With ωB97X-D3(BJ), we obtain for gaseous FeF2(CO)4⁺ (sextet, cation of: tetracarbonyldifluoroiron) (remark: a ground state's spin is unsure) a Hirshfeld atomic charge of Fe of 0.57 e, a Hirshfeld partial charge on each fluorine atom of -0.22 e, a minimum Hirshfeld fragment charge of one carbonyl ligand of 0.20 e, a maximum Hirshfeld ligand charge q_max(CO) of 0.24 e, a Hirshfeld spin density on Fe of 4.14 and a per-atom F Hirshfeld spin population of 0.32.
Calculations on gaseous Fe(CO)4(PH3)⁺ (doublet, cation of: tetracarbonyl(phosphine)iron) with ωB97X-D3(BJ) yield a Hirshfeld atomic charge of Fe of 0.01 e, a minimum Hirshfeld fragment charge of one carbonyl ligand of 0.13 e, a maximum Hirshfeld ligand charge q_max(CO) of 0.15 e, a Hirshfeld partial charge on the phosphine ligand of 0.40 e, a Hirshfeld spin density on Fe of 0.88 and a minimum stockholder (Hirshfeld) spin population summed over C and O of one carbonyl ligand of 0.01.